According to CCSD(T)//ωB97X-D3(BJ), the gas-phase ion-pair formation e⁻ + AlCl2(NMe3) → AlCl2⁻ + NMe3⁺ + e⁻ (remark: not checked against measurements) has a thermochemical threshold energy at 0 K of 6.95 eV. At the rev-vdW-DF2 level, the band of the O-H stretch of hydrogen-bonded OH bonded to Si (the 2nd highest in wavenumber of 3 such; one mode per cell) at the reacting site before the step O-H* + HfCl4 → O-HfCl3* + HCl on amorphous SiO2 with 4.1 OH per nm² (1.5 nm² cell) (remark: one small patch, and a learned potential made the glass) shows a mean length of the stretching bonds of 0.985 Å. According to r2SCAN+rVV10, the reaction Al-O + H2S → Al-SH + H-O of one molecule with one Al-O bond in Al2O3 with an amorphous structure (at one 1.88 Å bond picked for a low transition state and for a low product, with the attacked Al bonded to 5 O, and the leaving O to 3 Al at angles of 94° and 131° to the bond, with the molecule beside it, before it reacts) (remark: a learned potential made the glass; other bonds change too) has a distance from the attacked Al to the leaving O of 1.90 Å, a distance from the attacked Al to the molecule's S of 2.81 Å, a distance from the molecule's S to the transferred H of 1.33 Å and a distance from the leaving O to the transferred H of 2.41 Å. At the r2SCAN+rVV10 level, monoclinic (P21/c) HfO2 with Mg on 3.12% of the cation sites and compensating vacancies on 1.56% of the O sites (clamped to the polar phase's (001) plane at -2% biaxial strain, in its own lowest orientation, one quasi-random Hf31MgO63 cell) shows a mean Born effective charge of Mg of 2.26 e, a mean Born effective charge of Hf of 5.11 e and a mean Born effective charge of O of -2.55 e. At the r2SCAN level, 2D SnTe (monolayer, SnS prototype) (at -2% biaxial strain, in a form with the polar displacement turned along the zigzag axis, on the polar form's lattice) (remark: not checked against measurements) shows an energy relative to the polar form of 10.61 meV per 4-atom cell. At the PBEsol on HSE06 geometries level, C on N's site next to Ge on Si's site in β-Si3N4 (P63/m) (charge 0, spin 1/2, on the N site with 3 Si at a mean 1.73 Å, about Cs symmetry, nucleus: N with 3 Si at 1.74 to 1.75 Å, 2.84 Å from the atom with the most spin, mean of 2 alike) shows an isotropic ¹⁴N hyperfine coupling a of 6.21 MHz, an axial ¹⁴N hyperfine coupling b (A∥ = a + 2b) of 4.13 MHz, a quadrupole coupling eQVzz/h of ¹⁴N of -1.66 MHz and a net spin on the atom (in its Voronoi cell) of 0.078 electrons. According to RPA@PBEsol//r2SCAN+rVV10, acetic acid adsorbed on hydroxylated monoclinic ZrO2(-111), with 4.5 bridging OH per nm² (coverage 0.75 per nm², intact) (remark: not checked against measurements; at best metastable, as a reacted form is lower in r2SCAN+rVV10; a bond of the surface opens) has an adsorption energy (negative if bound) of -1.29 eV. According to scalar-relativistic r2SCAN, the I–Pt pair (neutral atoms, isolated) (lowest electronic state found, spin-unrestricted) has an expectation value of S² (0.9 Å apart) of 0.75, an expectation value of S² (1 Å apart) of 0.75, an expectation value of S² (1.1 Å apart) of 0.75, an expectation value of S² (1.2 Å apart) of 0.75, an expectation value of S² (1.3 Å apart) of 0.75 and an expectation value of S² (1.4 Å apart) of 0.76. At the r2SCAN level, NiAl (CsCl prototype), Σ3 (111)[1-10] symmetric tilt grain boundary, Zr on Al site (substituting on the most open Al site, one solute atom per 0.57 nm²) (remark: not checked against measurements) shows a segregation energy from a substitutional site in bulk NiAl (negative if bound) of -1.05 eV. At the r2SCAN + Boltzmann transport with a constant relaxation time level, full-Heusler GaNbNi2 (r2SCAN structure) (remark: this method missed its lab check on Hall coefficients for a constant mean free path; the lattice has imaginary phonons at 295 K in one or more functionals) shows an ordinary weak-field Hall coefficient at 295 K (negative if electron-like) of 1.60 ×10⁻¹⁰ m³/C. At the transition-state theory on ωB97M(2)//ωB97M-V level, the gas-phase reaction MoBr4 + H2 → MoHBr3 + HBr (remark: not checked against measurements; oxidative addition wasn't searched) shows a log10 of the rate per molecule in s⁻¹ under 100 Pa of the co-reactant (200 °C) of -9.1, a log10 of the rate per molecule in s⁻¹ under 100 Pa of the co-reactant (300 °C) of -6.6 and a log10 of the rate per molecule in s⁻¹ under 100 Pa of the co-reactant (400 °C) of -4.9. According to LAK on r2SCAN geometries, an O atom (bonded to 1 Ga and 3 Zn; 3.94 Å from the defect) at interstitial H (charge +1; as a hydroxyl; nearest metals Zn at 2.3 Å, Zn at 2.4 Å, Zn at 2.5 Å, Zn at 2.7 Å and Zn at 2.7 Å) in amorphous GaZnO_x (Ga/Zn = 1/5) (remark: such values missed their lab check; a learned potential made the glass; includes a lasting rearrangement of the glass) has a quadrupole coupling C_Q of ¹⁷O of -2.66 MHz. At the HSE06 ΔSCF on r2SCAN+rVV10 geometries level, a surface Ga atom (bonded to 6 O; 3.2 Å below the surface's top heavy atom; one of 4 alike) of hydroxylated β-Ga2O3(010), with 5.8 terminal OH and 5.8 bridging OH per nm² (remark: its lab check passed, but had no case like this; its calibration, in a metal, may not carry over) shows a core-level Ga 2p3/2 binding energy (from the vacuum level, calibrated to one measured line) of 1122.67 eV. At the PBE0-D3(BJ)//ωB97X-D3(BJ) level, the reaction S(OH)2(g) + e⁻ → S(OH)(g) + OH⁺(g) + 2e⁻ (remark: not checked against measurements) shows a thermochemical threshold energy at 0 K of 16.03 eV. According to scalar-relativistic PBE0, an isolated pair of neutral H and Cd atoms (lowest electronic state found, head-on collision, by centre-of-mass energy) (remark: not checked against measurements) has a distance of closest approach (at 1 eV) of 1.298 Å, a distance of closest approach (at 3 eV) of 1.168 Å, a distance of closest approach (at 10 eV) of 0.959 Å, a distance of closest approach (at 30 eV) of 0.737 Å, a distance of closest approach (at 100 eV) of 0.517 Å and a distance of closest approach (at 300 eV) of 0.3502 Å. According to HSE06 + one-dimensional multiphonon theory, a cobalt dopant on a hafnium site in monoclinic hafnium oxide (#14) (net spin 5 μB at charge 0 and 4 μB at charge -1) (remark: the same atoms are lower as another defect; the host also self-traps holes; from an extrapolated curve; near or past the s-wave limit, so it only shows fast capture; such values missed their lab check badly, and real capture can be far faster) has a direct multiphonon capture cross-section at 300 K (hole capture at charge -1) of 5.2e-13 cm², a direct multiphonon capture cross-section at 150 K (hole capture at charge -1) of 1.1e-12 cm², a direct multiphonon capture cross-section at 450 K (hole capture at charge -1) of 3.2e-13 cm², a direct multiphonon capture coefficient at 300 K (hole capture at charge -1) of 3.5e-06 cm³/s and an activation energy of the capture cross-section near 300 K (hole capture at charge -1) of -0.03 eV. At the HSE06 ΔSCF on r2SCAN geometries level, a vacant oxygen site paired with antisite zinc on the gallium sublattice in IGZO (#10) (Ga and Zn ordered in rows, charge +1, on the O site with 2 Ga at 1.88 to 2.15 Å and 2 Zn at 1.97 Å, atom: O with 1 Zn at 1.94 Å and 3 In at 2.19 to 2.22 Å, 1.9 Å from the defect) (remark: such values missed their lab check) shows a core-level O 1s binding-energy shift (relative to the same site in the perfect crystal) of 0.20 eV and a core-level O 1s binding-energy shift (relative to the mean over O's sites in the perfect crystal) of 0.10 eV. At the r2SCAN+rVV10 level, SO2 on O-precovered Ru(0001) (quarter monolayer, hcp hollows, 2×2 periodicity) (coverage 0.99 per nm², intact) shows a deformation energy of the surface of 0.25 eV, a deformation energy of the adsorbate of 0.30 eV, an interaction energy of the deformed adsorbate and surface of -2.64 eV, a nonlocal dispersion term of the adsorption energy of -0.35 eV, a zero-point energy change on adsorption of 0.06 eV and a highest harmonic wavenumber of the adsorbate of 1242 cm-1. At the RPBE//rev-vdW-DF2 level, Rh(acac)(CO)2 adsorbed on Rh(111) precovered with 1.3 acac per nm² (1.57 nm² cell, acac: acetylacetonate) (remark: the same calculation in rev-vdW-DF2 missed its lab check on clean surfaces) shows an adsorption energy (negative if bound) of -0.22 eV and a change in adsorption energy from the clean surface (positive if weaker) of 0.45 eV. At the r2SCAN+rVV10 level, initially bare wurtzite ZnO(10-10) after substituting 2 Br for each of 6.0 O per nm² (1.34 nm² cell) shows a mean Bader charge before the modification (surface Zn bonded to 1 Br of the added atoms) of 1.28 e, a mean Bader charge after the modification (surface Zn bonded to 1 Br of the added atoms) of 1.23 e, a mean length of the intact back bonds to O before the modification (surface Zn bonded to 1 Br of the added atoms) of 1.954 Å and a mean length of the intact back bonds to O after the modification (surface Zn bonded to 1 Br of the added atoms) of 1.962 Å. At the HSE06-D3(BJ)//r2SCAN+rVV10 level, the reaction O-H* + Ru(tmm)(CO)3 → O-Ru(CO)3(tmm·H)* (Ru(tmm)(CO)3 = tricarbonyl(trimethylenemethane)ruthenium) at a full inhibitor layer of acetylacetone (enol) (bound by Hacac + OH* → C5H7O2* + H2O; 2.8 per nm²) on OH-terminated wz-CoO(0001), 5.7 bridge-bonded OH per nm², a model for cobalt's native oxide (1.40 nm² cell) (remark: not checked against measurements; from a constrained structure, not a true saddle; other bonds change too) shows a transition-state energy (relative to the separated reactants) of 1.98 eV, an activation barrier (from the adsorbed state) of 2.51 eV and a shift of the transition-state energy by the inhibitor (inhibited less uninhibited surface, each at its best site) of 1.61 eV. According to LAK on r2SCAN geometries, an In atom (with a share of the trapped electrons; neighbours O at 2.13, 2.16, 2.16, 2.29 and 2.30 Å; nearest metal Zn at 2.89 Å; 2.92 Å from the defect) at an O vacancy holding one H (charge -1; as H on metal; the missing O was bonded to 2 In and 2 Ga; nearest metals In at 2.0 Å, In at 2.3 Å, Ga at 2.3 Å, Ga at 2.3 Å and In at 2.9 Å) in amorphous 3:2:1 indium-gallium-zinc oxide (remark: such values missed their lab check, which had only other elements; a learned potential made the glass; it may ionize in a larger cell; metals trap two of the electrons, and in HSE06 such forms are almost never as stable as charge +1; the sign means little, as η is near 1) has a quadrupole coupling C_Q of ¹¹⁵In of -125 MHz and a field-gradient asymmetry η of 0.94. At the HSE06 level, a regular Si-Si bond near the interface of SiO2 on Si0.5Ge0.5(001) strained to Si (1.6 Å into the Si0.5Ge0.5 from interface 1, at a site bonded to 1 Ge + 1 O + 2 Si, Fermi level at the VBM of Si0.5Ge0.5) (remark: one site in one model; not checked against measurements) shows a formation energy from the neutral site as built (charge +1) of 1.39 eV and a formation energy from the neutral site as built (charge 0) of 0.00 eV. At the r2SCAN level, a Ga atom (bonded to 4 O; 3.71 Å from the defect) (the higher in shift of 2 such) at interstitial H (charge -1; as H on metal; nearest metals In at 1.9 Å, In at 1.9 Å, Zn at 3.0 Å, Ga at 3.3 Å and In at 3.4 Å) in amorphous In-Ga-Zn oxide (In:Ga:Zn = 2:2:1) (remark: not checked against measurements; a learned potential made the glass; usually not the lowest form at this charge; without the cell's charged background, about 0.2 eV higher per unit of positive charge; with the core hole its sign may differ) shows an initial-state Ga 1s binding-energy shift (relative to its element's mean in the defect-free film) of 0.25 eV and an initial-state Ga 1s binding-energy shift (relative to the same atom without the defect) of -0.07 eV. According to CCSD(T)//ωB97X-D3(BJ), the gas-phase dissociative ionization e⁻ + SiH3(NHMe) → SiH2(NHMe) + H⁺ + 2 e⁻ (remark: not checked against measurements) has a thermochemical threshold energy at 0 K of 17.43 eV. At the DD-PBE0 on HSE06 geometries level, a vacant gallium site paired with an aluminum dopant on a gallium site in gallium nitride (charge -1, spin 1, about C1 symmetry, nucleus: Ga with 4 N at 1.92 to 1.95 Å, 1.93 Å from the atom with the most spin) (remark: the isotropic part lacks core polarization) shows an isotropic ⁶⁹Ga hyperfine coupling a of -45.6 MHz and an axial ⁶⁹Ga hyperfine coupling b (A∥ = a + 2b) of 1.47 MHz. According to r2SCAN+rVV10, polar orthorhombic ZrO2 (space group Pca2_1) with 12.5% of the cations replaced by Ta and 6.25% of the anions replaced by N (stress-free, one quasi-random Zr28Ta4O60N4 cell) has a mean Born effective charge of Ta of 6.22 e, a mean Born effective charge of Zr of 5.40 e, a mean Born effective charge of O of -2.72 e and a mean Born effective charge of N of -3.30 e. According to LDA + Landauer transport, the C11b MoSi2(110) / 11.3 Cl atoms per nm² / C11b MoSi2(110) junction (listed from the bottom up, close-packed rows parallel) (remark: the same calculation in r2SCAN missed its lab check on sharp joins of pure metals; an idealized interface; sensitive to the cell, as the crystal has few channels) has a specific resistance of 73.2 fΩ m², a mean electron reflection probability of 89.9 % and a Landauer conductance per area of 0.01228 ×10¹⁵ S/m². At the optB88-vdW//r2SCAN+rVV10 level, the reaction [C5H4N]* + Mo(PhEt)2 → [C5H4N]Mo(PhEt)* + PhEt (Mo(PhEt)2 = bis(ethylbenzene)molybdenum) at a full inhibitor layer of pyridine (bound by pyridine → C5H4N* + ½ H2; 4.5 per nm²), less one molecule per cell, on bare TiN(100) surface (1.78 nm² cell) (remark: not checked against measurements; a spectator ligand has slipped on or left its metal; a structure isn't fully relaxed) shows a reaction energy (from the separated reactants to the adsorbed products) of 0.56 eV and a reaction energy (from the separated reactants to the separated products) of 1.38 eV. At the r2SCAN-D4//PBE0-D3(BJ) level, the gas-phase reaction Pt(mmp)2 → Pt(mmp) + mmp (mmp: 1-methoxy-2-methyl-2-propoxo) (remark: not checked against measurements) shows a bond dissociation enthalpy at 298 K of 388.4 kJ/mol. At the r2SCAN level, a Zn atom (bonded to 4 O; 2.61 Å from the defect) at interstitial H (charge -1; as a hydroxyl; nearest metals Zn at 2.0 Å, Zn at 2.2 Å, Zn at 2.6 Å, In at 2.6 Å and Zn at 2.7 Å) in amorphous InZnO_x (In/Zn = 1/3) (remark: such values missed their lab check; a learned potential made the glass; it may ionize in a larger cell; metals trap two of the electrons, and in HSE06 such forms are almost never as stable as charge +1) shows a quadrupole coupling C_Q of ⁶⁷Zn of 27.1 MHz and a field-gradient asymmetry η of 0.53. At the ωB97M-V without VV10//ωB97X-D3(BJ) level, gaseous SnMe3(OiPr) (name: isopropoxotrimethyltin) shows a dipole moment of 1.81 D.